Crystal	Symmetry	System	Method	Remark	Result
SiHF2* → SiF2* + H* on Ru(0001)	-	-	optB88-vdW//rev-vdW-DF2	the same calculation in rev-vdW-DF2 missed its lab check	activation energy (Ea) relative to the adsorbed reactant state 0.02 eV
interstitial H in a-InGaZnO4 cooled at a rate of 270 K ps⁻¹	-	mean of the values at the individual sites	DD-PBE0 + transition-state theory with r²SCAN prefactors	a learned potential made the glass; not checked against measurements; only 14 of 32 sites gave a value; in r2SCAN it would probably ionise first at some sites; a larger cell would probably lower r2SCAN's barrier at some sites	log10 rate constant (s⁻¹) at 100 °C for transfer of H from metal to oxygen forming OH, lowest-barrier path, charge state -1 -0.7; log10 rate constant (s⁻¹) at 250 °C for transfer of H from metal to oxygen forming OH, lowest-barrier path, charge state -1 3.3; log10 rate constant (s⁻¹) at 400 °C for transfer of H from metal to oxygen forming OH, lowest-barrier path, charge state -1 5.6
OH-terminated α-cristobalite SiO2(101) bearing 4.9 single Si–OH groups per square nanometer	-	O atom (in C4H8O; bonded to C, and to Si of the surface) of reacted butanal (turned into C4H9O2 (with OH from the slab, on Si)), surface concentration Γ = 0.61 nm⁻²	r²SCAN ΔSCF on r²SCAN+rVV10 geometries	its lab check passed, but had no case like this; other products may be lower	binding energy Eb of the oxygen 1s level with respect to the vacuum level of the surface without adsorbates (calibrated to one measured line) 537.78 eV; ΔBE(O 1s) vs. the substrate peak -0.19 eV; O 1s XPS shift due to initial-state effects, measured from the substrate's own peak -0.07 eV; final-state contribution to the O 1s core-level shift relative to the substrate peak -0.12 eV
antipolar orthorhombic (Pbca) HfO2	-	clamped to the polar phase's (101) plane at -1% biaxial strain, in its own lowest orientation	r²SCAN	not checked against measurements	smallest of the three pseudocubic lattice parameters 4.980 Å; intermediate pseudocubic lattice parameter 5.055 Å; long-axis lattice parameter of the pseudocubic cell 5.224 Å
reaction CH3CH(C)NCHC* + O* → CH3C(C)NCHC* + OH* on the Ni(111) surface	-	-	harmonic transition-state theory on optB88-vdW//rev-vdW-DF2	the same calculation in rev-vdW-DF2 missed its lab check on barriers	log10 of the forward rate constant in site⁻¹ s⁻¹ at 200 °C and unit coverages 4.6; log10 of the forward rate constant in site⁻¹ s⁻¹ at 300 °C and unit coverages 6.1; log10 of the forward rate constant in site⁻¹ s⁻¹ at 400 °C and unit coverages 7.2; log10 of the reverse rate constant in s⁻¹ at 300 °C, per site at unit coverages 2.3
amorphous In-Ga-Zn oxide (In:Ga:Zn = 2:1:1)	-	O atom (bonded to 1 In and 2 Zn; 3.00 Å from the defect) at interstitial H (charge -1; as a hydroxyl; nearest metals Ga at 2.3 Å, Ga at 2.4 Å, Zn at 2.6 Å, Zn at 2.6 Å and Zn at 2.6 Å)	r²SCAN	such values missed their lab check; a learned potential made the glass; it may ionize in a larger cell; metals trap two of the electrons, and in HSE06 such forms are almost never as stable as charge +1	¹⁷O C_Q 2.83 MHz; asymmetry parameter η of the electric field gradient tensor 0.60
MgAl2	I41/amd, No. 141	(001)-oriented single crystal, current direction [100], completely diffuse boundary scattering at the surfaces	r²SCAN + a Boltzmann size-effect model	not checked against measurements; its bulk resistivity comes from a calculation that missed its lab check	square-wire resistivity at 295 K and 5 nm linewidth 18.7 μΩ·cm; square-wire resistivity at 295 K and 10 nm linewidth 12.1 μΩ·cm; square-wire resistivity at 295 K and 20 nm linewidth 8.62 μΩ·cm
H-passivated Si(001)-2×1	-	band of the bend of SiH bonded to B and two Si (mixed with the wag of BH2 bonded to two Si; the lower in wavenumber of 2 such; one mode per cell) at the reacting site after the step BH3(g) + H* → BH2* + H2(g) (at a surface Si atom), 2.4 nm² supercell	r²SCAN+rVV10	the product may have lower forms	share of the assigned vibration in the band 64 %
reaction MoHCp(CO)3(g) → Mo(s) + 5/2 C2H2(g) + 3 CO(g) + 1/2 H2(g)	-	-	ωB97M(2) with measured sublimation enthalpies	the same calculation in ωB97M-V missed its lab check	ΔH(298 K) of reaction 6.43 eV
clean (2×2)-reconstructed GaN(000-1) with gallium adatoms	-	reaction NH3(g) → NH2* + H* (dissociative adsorption; NH2 goes to the Ga adatom and H to the N rest atom) at an adatom and the nearest rest atom (bare Ga and bare N), surface cell area 1.05 nm²	transition-state theory on RPBE//r²SCAN+rVV10	r2SCAN+rVV10 missed its lab check on barriers	log10 of the rate coefficient in s⁻¹ for crossing the barrier out of the adsorbed state at 700 °C 11.7; log10 of the rate coefficient in s⁻¹ for crossing the barrier out of the adsorbed state at 900 °C 11.8; log10 of the rate coefficient in s⁻¹ for crossing the barrier out of the adsorbed state at 1100 °C 11.9
Cu(111) (clean surface)	-	reaction Ta(NMe2)5 → C10H29N5Ta* + H* (by C-H scission; Ta(NMe2)5 = pentakis(dimethylamido)tantalum) at a full inhibitor layer of acetylacetone (enol) (bound by Hacac → C5H7O2* + ½ H2; 2.7 per nm²), 1.48 nm² slab cell, gas phase at 10 Pa	transition-state theory on rev-vdW-DF2//r²SCAN+rVV10	not checked against measurements; an unconfirmed saddle; the inhibitors move aside, over an unknown barrier; with estimated vibrations	activation energy of the reaction from the adsorbed state, from the local Arrhenius slope at 250 °C 1.37 eV; base-10 logarithm of the unimolecular rate constant from the adsorbed state in s⁻¹ at 250 °C 0.9; log10 of the reactive uptake coefficient at 250 °C -14.3
tetragonal P42/nmc Hf0.5Zr0.5O2 with Y substituting 6.25% of the cation sites and charge-compensating vacancies on 1.56% of the O sites	-	lattice-matched to the polar phase's (001) plane under 0% biaxial strain, own minimum-energy orientation, cation disorder from a single Hf15Zr15Y2O63 SQS	GGA-PBEsol	not checked against measurements; the tetragonal cell is distorted, and is tetragonal only on average	direction-averaged optical permittivity 5.25
non-crystalline In–Ga–Zn oxide with [In]:[Ga]:[Zn] = 2:2:1	-	In atom (bonded to 6 O; 3.35 Å from the defect) at interstitial H (charge -1; as H on metal; nearest metals In at 1.9 Å, In at 2.0 Å, Ga at 2.8 Å, Ga at 3.0 Å and In at 3.3 Å)	HSE06 on r²SCAN geometries	such values missed their lab check, which had only other elements; a learned potential made the glass; usually not the lowest form at this charge	C_Q (e²qQ/h) of ¹¹⁵In 124 MHz
N_O defect in amorphous In2O3	-	charge 0, with N bonded to In at 2.13 Å, In at 2.13 Å, In at 2.22 Å, In at 2.34 Å	r²SCAN	a learned potential made the glass	AIM charge q(N) of that atom -1.19 e